Computed values

At the transition-state theory on HSE06-D3(BJ)//r2SCAN+rVV10 level, Si(NCO)4 adsorbed on a full inhibitor layer of (dimethylamino)trimethylsilane (bound by SiMe3(NMe2) + H* → SiC3H9* + C2H7N; 2.8 per nm²) on amorphous SiO$_2$ film surface with an areal OH density of 4.1/nm² (surface cell area 1.45 nm²) (remark: not checked against measurements; one patch of a glass that a learned potential made; the slab has a lower form; with estimated vibrations) shows an Arrhenius activation energy of molecular desorption at 250 °C of 0.66 eV, a 150 °C rate constant for desorption as the intact molecule, as log10(k/s⁻¹) of 9.9, a 250 °C rate constant for desorption as the intact molecule, as log10(k/s⁻¹) of 11.5 and a 350 °C rate constant for desorption as the intact molecule, as log10(k/s⁻¹) of 12.5.
At the transition-state theory on r2SCAN+rVV10 level, tricarbonyl(trimethylenemethane)ruthenium adsorbed on a full inhibitor layer of 3-hexyne (bound by hexyne → C6H9* + ½ H2; 3.0 per nm²), less one molecule per cell, on Pt(111) (clean surface) (surface cell area 1.67 nm²) (remark: not checked against measurements; it binds more strongly between the inhibitors; rates may be too high at low temperature; with estimated vibrations) shows an Arrhenius activation energy of molecular desorption at 250 °C of 0.68 eV, a log₁₀ of the Arrhenius prefactor for desorption of the intact molecule, in s⁻¹, at 250 °C of 18.9, a 150 °C rate constant for desorption as the intact molecule, as log10(k/s⁻¹) of 10.8 and a 250 °C rate constant for desorption as the intact molecule, as log10(k/s⁻¹) of 12.3.
According to transition-state theory on ωB97M-V//r2SCAN+rVV10, trimethylgallium adsorbed on a full inhibitor layer of butanethiol (bound by BuSH + OH* → C4H9S* + H2O; 3.3 per nm²), less one molecule per cell, on amorphous HfO$_2$ film surface with an areal OH density of 6.7/nm² (surface cell area 1.19 nm²) (remark: not checked against measurements; one patch of a glass that a learned potential made; with estimated vibrations) has an Arrhenius activation energy of molecular desorption at 250 °C of 1.02 eV, a 150 °C rate constant for desorption as the intact molecule, as log10(k/s⁻¹) of 6.9, a 250 °C rate constant for desorption as the intact molecule, as log10(k/s⁻¹) of 9.3 and a 350 °C rate constant for desorption as the intact molecule, as log10(k/s⁻¹) of 10.8.
According to transition-state theory on optB88-vdW//r2SCAN+rVV10, (cyclopentadienyl)tris(dimethylamido)hafnium adsorbed on bare Ir(111) (1.02 nm² cell) (remark: not checked against measurements; crowded by its periodic images; the adsorbed molecule has a nearly broken bond) has an Arrhenius activation energy of molecular desorption at 250 °C of 3.06 eV, a 150 °C rate constant for desorption as the intact molecule, as log10(k/s⁻¹) of -13.9, a 250 °C rate constant for desorption as the intact molecule, as log10(k/s⁻¹) of -6.9, a 350 °C rate constant for desorption as the intact molecule, as log10(k/s⁻¹) of -2.2 and a 450 °C rate constant for desorption as the intact molecule, as log10(k/s⁻¹) of 1.2.
At the transition-state theory on optB88-vdW//r2SCAN+rVV10 level, triisobutylaluminium adsorbed on a full inhibitor layer of aniline (bound by aniline → C6H6N* + ½ H2; 1.9 per nm²) on Ru(0001) (clean surface) (surface cell area 1.57 nm²) (remark: not checked against measurements; with estimated vibrations) shows an Arrhenius activation energy of molecular desorption at 250 °C of 2.11 eV, a 150 °C rate constant for desorption as the intact molecule, as log10(k/s⁻¹) of -5.6, a 250 °C rate constant for desorption as the intact molecule, as log10(k/s⁻¹) of -0.8 and a 350 °C rate constant for desorption as the intact molecule, as log10(k/s⁻¹) of 2.4.
At the transition-state theory on optB88-vdW//r2SCAN+rVV10 level, MoCl5 adsorbed on a full inhibitor layer of butylphosphonic acid (bound by BuPO3H2 + OH* → PC4H10O3* + H2O; 3.4 per nm²) on amorphous MoO$_3$ with 4.1 OH/nm² (model of the native oxide on Mo) (surface cell area 1.46 nm²) (remark: not checked against measurements; one patch of a glass that a learned potential made; with estimated vibrations) shows an Arrhenius activation energy of molecular desorption at 400 °C of 1.14 eV, a 250 °C rate constant for desorption as the intact molecule, as log10(k/s⁻¹) of 6.4, a 400 °C rate constant for desorption as the intact molecule, as log10(k/s⁻¹) of 8.9 and a 550 °C rate constant for desorption as the intact molecule, as log10(k/s⁻¹) of 10.4.
At the transition-state theory on r2SCAN+rVV10 level, bis(ethylcyclopentadienyl)ruthenium adsorbed on a full inhibitor layer of 1,3-diisopropylimidazol-2-ylidene (bound by IiPr → C9H15N2* + ½ H2; 1.7 per nm²) on TiN(100) (clean surface) (surface cell area 1.78 nm²) (remark: not checked against measurements; with estimated vibrations) shows an Arrhenius activation energy of molecular desorption at 250 °C of 0.82 eV, a log₁₀ of the Arrhenius prefactor for desorption of the intact molecule, in s⁻¹, at 250 °C of 18.2, a 150 °C rate constant for desorption as the intact molecule, as log10(k/s⁻¹) of 8.4, a 250 °C rate constant for desorption as the intact molecule, as log10(k/s⁻¹) of 10.3 and a 350 °C rate constant for desorption as the intact molecule, as log10(k/s⁻¹) of 11.6.
At the transition-state theory on optB88-vdW//r2SCAN+rVV10 level, tetrakis(ethylmethylamido)hafnium adsorbed on hydroxylated (0001) surface of wurtzite ZnO with 5.6 bridging OH groups per nm² (surface cell area 1.08 nm²) (remark: not checked against measurements; includes a rearrangement of the surface; the polar slab has an unscreened field) shows an Arrhenius activation energy of molecular desorption at 250 °C of 3.12 eV, a 150 °C rate constant for desorption as the intact molecule, as log10(k/s⁻¹) of -12.3, a 250 °C rate constant for desorption as the intact molecule, as log10(k/s⁻¹) of -5.2, a 350 °C rate constant for desorption as the intact molecule, as log10(k/s⁻¹) of -0.4 and a 450 °C rate constant for desorption as the intact molecule, as log10(k/s⁻¹) of 3.1.
According to transition-state theory on optB88-vdW//r2SCAN+rVV10, tricarbonyl(trimethylenemethane)ruthenium adsorbed on a full inhibitor layer of butylphosphonic acid (bound by BuPO3H2 + OH* → PC4H10O3* + H2O; 4.7 per nm²), less one molecule per cell, on amorphous Ta$_2$O$_5$ film surface with an areal OH density of 4.7/nm² (surface cell area 1.27 nm²) (remark: not checked against measurements; one patch of a glass that a learned potential made; the reference layer relaxed to a lower form; the slab has a lower form; with estimated vibrations) has an Arrhenius activation energy of molecular desorption at 250 °C of 0.77 eV, a 150 °C rate constant for desorption as the intact molecule, as log10(k/s⁻¹) of 8.3, a 250 °C rate constant for desorption as the intact molecule, as log10(k/s⁻¹) of 10.1 and a 350 °C rate constant for desorption as the intact molecule, as log10(k/s⁻¹) of 11.3.
At the transition-state theory on optB88-vdW//r2SCAN+rVV10 level, MoO2Cl2 adsorbed on a full inhibitor layer of (dimethylamino)trimethylsilane (bound by SiMe3(NMe2) → SiC3H9* + C2H6N*; 1.1 per nm²), less one molecule per cell, on Mo(110) surface covered by half a monolayer of oxygen on triply coordinated sites in a (2×1) pattern (surface cell area 1.82 nm²) (remark: not checked against measurements; with estimated vibrations) shows an Arrhenius activation energy of molecular desorption at 400 °C of 2.28 eV, a 250 °C rate constant for desorption as the intact molecule, as log10(k/s⁻¹) of -4.1, a 400 °C rate constant for desorption as the intact molecule, as log10(k/s⁻¹) of 0.8 and a 550 °C rate constant for desorption as the intact molecule, as log10(k/s⁻¹) of 3.9.
According to transition-state theory on rev-vdW-DF2//r2SCAN+rVV10, tetrakis(dimethylamido)hafnium adsorbed on a full inhibitor layer of pinacolborane (bound by HBpin + H* → BC6H12O2* + H2; 1.7 per nm²) on amorphous Si3N4 with 4.3 NH2 and 4.3 NH per nm² (1.16 nm² cell) (remark: not checked against measurements; one patch of a glass that a learned potential made; the slab has a lower form; with estimated vibrations) has an Arrhenius activation energy of molecular desorption at 250 °C of 0.64 eV, a 150 °C rate constant for desorption as the intact molecule, as log10(k/s⁻¹) of 11.5 and a 250 °C rate constant for desorption as the intact molecule, as log10(k/s⁻¹) of 13.0.
At the transition-state theory on r2SCAN+rVV10 level, H2O adsorbed on a full inhibitor layer of N,N-dimethylaniline (bound by PhNMe2 → C8H10N* + ½ H2; 2.0 per nm²) on W(110) (clean surface) (surface cell area 1.48 nm²) (remark: this method missed its lab check on layers' densities and losses) shows an Arrhenius activation energy of molecular desorption at 250 °C of 0.15 eV, a log₁₀ of the Arrhenius prefactor for desorption of the intact molecule, in s⁻¹, at 250 °C of 13.8, a 150 °C rate constant for desorption as the intact molecule, as log10(k/s⁻¹) of 11.9, a 250 °C rate constant for desorption as the intact molecule, as log10(k/s⁻¹) of 12.3, a 350 °C rate constant for desorption as the intact molecule, as log10(k/s⁻¹) of 12.5 and a 450 °C rate constant for desorption as the intact molecule, as log10(k/s⁻¹) of 12.6.
According to transition-state theory on rev-vdW-DF2//r2SCAN+rVV10, pentakis(dimethylamido)tantalum adsorbed on clean c-TaN(100), distorted (surface cell area 1.54 nm²) (remark: not checked against measurements; its electronic state is in doubt; the adsorbed molecule has a nearly broken bond; the ideal slab's distortion is peculiar to this cell) has an Arrhenius activation energy of molecular desorption at 250 °C of 2.04 eV, a 150 °C rate constant for desorption as the intact molecule, as log10(k/s⁻¹) of -2.1, a 250 °C rate constant for desorption as the intact molecule, as log10(k/s⁻¹) of 2.6, a 350 °C rate constant for desorption as the intact molecule, as log10(k/s⁻¹) of 5.7 and a 450 °C rate constant for desorption as the intact molecule, as log10(k/s⁻¹) of 8.0.
At the transition-state theory on r2SCAN+rVV10 level, MoCl5 adsorbed on a full inhibitor layer of (dimethylamino)trimethylsilane (bound by SiMe3(NMe2) → SiC5H14N* + H*; 2.7 per nm²), less one molecule per cell, on clean CoSi$_2$(111) terminated by a Si-Co-Si trilayer (surface cell area 1.10 nm²) (remark: not checked against measurements; the adsorbed precursor is ionized, so this holds only at about one per cell; with estimated vibrations) shows an Arrhenius activation energy of molecular desorption at 400 °C of 1.23 eV, a log₁₀ of the Arrhenius prefactor for desorption of the intact molecule, in s⁻¹, at 400 °C of 16.8, a 250 °C rate constant for desorption as the intact molecule, as log10(k/s⁻¹) of 4.9, a 400 °C rate constant for desorption as the intact molecule, as log10(k/s⁻¹) of 7.6 and a 550 °C rate constant for desorption as the intact molecule, as log10(k/s⁻¹) of 9.3.
At the transition-state theory on ωB97M-V//r2SCAN+rVV10 level, tetrakis(ethylmethylamido)hafnium adsorbed on 2×1 reconstruction of Si(100) with one OH and one H coadsorbed on each dimer and OH at the same end of every dimer in a row (surface cell area 1.18 nm²) (remark: not checked against measurements; crowded by its periodic images) shows an Arrhenius activation energy of molecular desorption at 250 °C of 1.26 eV, a 150 °C rate constant for desorption as the intact molecule, as log10(k/s⁻¹) of 7.1, a 250 °C rate constant for desorption as the intact molecule, as log10(k/s⁻¹) of 10.0 and a 350 °C rate constant for desorption as the intact molecule, as log10(k/s⁻¹) of 11.9.
At the transition-state theory on optB88-vdW//r2SCAN+rVV10 level, Si(NCO)4 adsorbed on bare Cu(111) (0.88 nm² cell) (remark: not checked against measurements) shows an Arrhenius activation energy of molecular desorption at 250 °C of 0.64 eV, a 150 °C rate constant for desorption as the intact molecule, as log10(k/s⁻¹) of 9.7, a 250 °C rate constant for desorption as the intact molecule, as log10(k/s⁻¹) of 11.2, a 350 °C rate constant for desorption as the intact molecule, as log10(k/s⁻¹) of 12.2 and a 450 °C rate constant for desorption as the intact molecule, as log10(k/s⁻¹) of 12.9.
At the transition-state theory on rev-vdW-DF2//r2SCAN+rVV10 level, bis(ethylcyclopentadienyl)ruthenium adsorbed on a full inhibitor layer of trimethoxy(propyl)silane (bound by Si(nPr)(OMe)3 → SiC6H15O3* + ½ H2; 1.4 per nm²), less one molecule per cell, on Co(0001) (clean surface) (surface cell area 1.47 nm²) (remark: not checked against measurements; with estimated vibrations) shows an Arrhenius activation energy of molecular desorption at 250 °C of 1.12 eV, a 150 °C rate constant for desorption as the intact molecule, as log10(k/s⁻¹) of 4.8, a 250 °C rate constant for desorption as the intact molecule, as log10(k/s⁻¹) of 7.4 and a 350 °C rate constant for desorption as the intact molecule, as log10(k/s⁻¹) of 9.1.
At the transition-state theory on rev-vdW-DF2//r2SCAN+rVV10 level, MoCl5 adsorbed on a full inhibitor layer of aniline (bound by aniline + OH* → C6H6N* + H2O; 3.3 per nm²) on hydroxylated hexagonal La2O3(0001), with 10.0 OH per nm² (1.20 nm² cell) (remark: not checked against measurements; the adsorbed precursor is ionized, so this holds only at about one per cell; the slab has a lower form; the surface has many forms, and lower ones may exist; with estimated vibrations) shows an Arrhenius activation energy of molecular desorption at 400 °C of 0.67 eV, a 250 °C rate constant for desorption as the intact molecule, as log10(k/s⁻¹) of 10.1, a 400 °C rate constant for desorption as the intact molecule, as log10(k/s⁻¹) of 11.5 and a 550 °C rate constant for desorption as the intact molecule, as log10(k/s⁻¹) of 12.4.
According to transition-state theory on ωB97M-V//r2SCAN+rVV10, tricarbonyl(trimethylenemethane)ruthenium adsorbed on Si$_{0.5}$Ge$_{0.5}$(100) surface in which each Si–Ge dimer has OH on Si and H on Ge, with the OH alternating between the two sides of the row (surface cell area 1.22 nm²) (remark: not checked against measurements; one random arrangement of the alloy) has an Arrhenius activation energy of molecular desorption at 250 °C of 0.50 eV, a 150 °C rate constant for desorption as the intact molecule, as log10(k/s⁻¹) of 11.6 and a 250 °C rate constant for desorption as the intact molecule, as log10(k/s⁻¹) of 12.7.
According to transition-state theory on optB88-vdW//r2SCAN+rVV10, MoCl5 adsorbed on a full inhibitor layer of aniline (bound by aniline → aniline*; 0.9 per nm²) on amorphous Al2O3 with 7.2 F per nm² (1.11 nm² cell) (remark: not checked against measurements; one patch of a glass that a learned potential made; the slab has a lower form; with estimated vibrations) has an Arrhenius activation energy of molecular desorption at 400 °C of 0.99 eV, a 250 °C rate constant for desorption as the intact molecule, as log10(k/s⁻¹) of 9.1, a 400 °C rate constant for desorption as the intact molecule, as log10(k/s⁻¹) of 11.2 and a 550 °C rate constant for desorption as the intact molecule, as log10(k/s⁻¹) of 12.6.
According to transition-state theory on r2SCAN+rVV10, H2 adsorbed on wurtzite CoO(0001) with 5.7 bridging OH per nm² (a model of cobalt's native oxide), carrying the product of MoOF4 → MoOF3* + F* (surface cell area 1.40 nm²) (remark: not checked against measurements; the precursor's own reaction is doubtful) has an Arrhenius activation energy of molecular desorption at 250 °C of 0.00 eV, a log₁₀ of the Arrhenius prefactor for desorption of the intact molecule, in s⁻¹, at 250 °C of 12.9, a 150 °C rate constant for desorption as the intact molecule, as log10(k/s⁻¹) of 12.8, a 250 °C rate constant for desorption as the intact molecule, as log10(k/s⁻¹) of 12.9, a 350 °C rate constant for desorption as the intact molecule, as log10(k/s⁻¹) of 12.8 and a 450 °C rate constant for desorption as the intact molecule, as log10(k/s⁻¹) of 12.8.
According to transition-state theory on r2SCAN+rVV10, MoF6 adsorbed on bare NiSi(010) surface, indexed in Pnma with b as the shortest axis (surface cell area 1.13 nm²) (remark: not checked against measurements; a lower, reacted state exists; the adsorbed molecule has a nearly broken bond; the slab has a lower form) has an Arrhenius activation energy of molecular desorption at 250 °C of 3.45 eV, a log₁₀ of the Arrhenius prefactor for desorption of the intact molecule, in s⁻¹, at 250 °C of 15.8, a 150 °C rate constant for desorption as the intact molecule, as log10(k/s⁻¹) of -25.3, a 250 °C rate constant for desorption as the intact molecule, as log10(k/s⁻¹) of -17.4, a 350 °C rate constant for desorption as the intact molecule, as log10(k/s⁻¹) of -12.1 and a 450 °C rate constant for desorption as the intact molecule, as log10(k/s⁻¹) of -8.3.